Formula  Symmetry  System  Theory  Average volume per atom [Å³/atom]
TiNbCo4Al2  Pmm2  -  DFT (PBEsol)  13
Nb6IrSn  No. 200  -  optB88-vdW  18
Si4GeC3  Cm  -  HSE06 hybrid DFT  13
InAl2P2Sb  No. 156  (0001) biaxial strain, ε = +1.2%  r2SCAN meta-GGA  25
HfSnO4  No. 65  (100) biaxial strain, ε = -0.75%  PET-MAD-S 1.6 (machine-learned potential)  12
Cs3NbSe3Te  R3m  -  vdW-DF3-opt2  40
In3AlAs3P  No. 160  -  HSE06 hybrid DFT  26
Cu2SiSe3  Imm2  -  r2SCAN+SOC  21